Formula; Space group; Functional; Remark; Enthalpy of formation [eV/atom]
CaLiIn5; P4/mmm; rSCAN; doubtful: it includes the strain energy of another functional's geometry; -0.30